First-principles data

Formula	Symmetry	Case	Method	Remark	Result
Y2ScAlN4	R-3m	+1.5% biaxial strain in the (10-10) plane, other dimensions held	DFT-HSE06	doubtful: it includes the strain energy of another functional's geometry	E_strained − E_unstrained 15.95 meV atom⁻¹
ordered Ge2.5Si0.5N4	I-4, #82	+3% biaxial strain in the (001) plane	DFT-PBE	doubtful	E_strained − E_unstrained 17.16 meV atom⁻¹
MoW3S2Se6	-	sheet, +3% biaxial strain in its plane	DFT-PBE	-	E_strained − E_unstrained 23.77 meV atom⁻¹; average in-plane stress σ2D (+ tensile, − compressive) 3.915 N/m
Ag2CuSn	Pm, #6	+2.4% biaxial strain in the (001) plane	DFT-r2SCAN	doubtful	E_strained − E_unstrained 5.025 meV atom⁻¹
ordered Sc0.25Ga0.25Al0.5N	Pm, #6	+4.5% biaxial strain in the (010) plane, other dimensions held	DFT-r2SCAN	-	E_strained − E_unstrained 59.40 meV atom⁻¹; avg. in-plane stress (+ = tension) 16.72 GPa
MgGeN2	P3m1, #156	+0.5% biaxial strain in the (0001) plane	PBE+D3(BJ)	-	E_strained − E_unstrained 0.534 meV atom⁻¹; avg. in-plane stress (+ = tension) 1.559 GPa
ordered Ta5Ge1.5Si1.5	Fmm2, #42	+2% uniaxial strain along [100]	PET-OMat-S (machine-learned potential)	-	E_strained − E_unstrained 6.196 meV atom⁻¹; uniaxial stress (+ tensile, − compressive) 5.944 GPa
4H-ZnS	P63mc	+0.8% biaxial strain in the (0001) plane	DFT (LDA)	-	E_strained − E_unstrained 1.285 meV atom⁻¹; avg. in-plane stress (+ = tension) 1.350 GPa
ordered In0.5Sc0.5N	P3m1, #156	+2% uniaxial strain along [1-100]	DFT-PBEsol	-	E_strained − E_unstrained 2.417 meV atom⁻¹; uniaxial stress (+ tensile, − compressive) 2.692 GPa
wurtzite SiC	-	+1.5% biaxial strain in the (0001) plane	DFT-PBEsol	-	E_strained − E_unstrained 8.210 meV atom⁻¹; avg. in-plane stress (+ = tension) 8.503 GPa
Ga6AlP2As5	Cm	-0.5% uniaxial strain along [100]	DFT-PBE	-	E_strained − E_unstrained 0.171 meV atom⁻¹; uniaxial stress (+ tensile, − compressive) -0.417 GPa
rock-salt PbTe	Fm-3m	-1.5% uniaxial strain along [111]	CHGNet 0.3.0 (machine-learned potential)	-	E_strained − E_unstrained 0.303 meV atom⁻¹; uniaxial stress (+ tensile, − compressive) -0.176 GPa
Ba2Ni5Ge4	C2/m, #12	+1.6% biaxial strain in the (010) plane, other dimensions held	PET-OMat-S (machine-learned potential)	-	E_strained − E_unstrained 4.728 meV atom⁻¹; avg. in-plane stress (+ = tension) 2.109 GPa
ordered Ge0.625Sn0.375	P3m1, #156	-3.6% uniaxial strain along [0001], other dimensions held	DFT-PBE	doubtful	E_strained − E_unstrained 13.58 meV atom⁻¹
Mg2SnGeO6	R3	-0.8% uniaxial strain along [1-100]	MACE-MPA-0 (machine-learned potential)	-	E_strained − E_unstrained 0.516 meV atom⁻¹; uniaxial stress (+ tensile, − compressive) -1.900 GPa
TaNbO5	Pm, #6	+1.5% uniaxial strain along [001], other dimensions held	DFT-PBE	-	E_strained − E_unstrained 2.821 meV atom⁻¹; uniaxial stress (+ tensile, − compressive) 4.593 GPa
θ-Al2O3	-	+3.38% shear strain between [001] and [010]	rigid-ion Morse (force field)	-	E_strained − E_unstrained 2.192 meV atom⁻¹; shear stress τ 2.320 GPa
Si7C	C2/m, #12	+2.25% biaxial strain in the (001) plane, other dimensions held	Tersoff (force field)	-	E_strained − E_unstrained 13.49 meV atom⁻¹; avg. in-plane stress (+ = tension) 5.372 GPa
orthorhombic LaTaO4	-	-3.6% biaxial strain in the (001) plane, other dimensions held	DFT-PBE	-	E_strained − E_unstrained 39.69 meV atom⁻¹; avg. in-plane stress (+ = tension) -13.19 GPa
ordered CdSe0.5Te0.5	R3m, #160	+3% biaxial strain in the (0001) plane	bond-order (force field)	-	E_strained − E_unstrained 13.84 meV atom⁻¹; avg. in-plane stress (+ = tension) 2.311 GPa
rutile GeO2	P42/mnm	-2.4% uniaxial strain along [001]	rigid-ion Morse (force field)	-	E_strained − E_unstrained 8.429 meV atom⁻¹; uniaxial stress (+ tensile, − compressive) -12.20 GPa
Ti4CN3	C2/m, #12	+2.4% biaxial strain in the (001) plane, other dimensions held	PET-OMat-S (machine-learned potential)	-	E_strained − E_unstrained 20.72 meV atom⁻¹; avg. in-plane stress (+ = tension) 13.47 GPa
HgZn2SeTe2	P3m1, #156	-3.6% biaxial strain in the (0001) plane	DFT-PBEsol	-	E_strained − E_unstrained 21.44 meV atom⁻¹; avg. in-plane stress (+ = tension) -3.442 GPa
Hf2ZrNbO8	Pmm2, #25	-1.5% uniaxial strain along [100]	DFT-PBE	-	E_strained − E_unstrained 1.957 meV atom⁻¹; uniaxial stress (+ tensile, − compressive) -3.638 GPa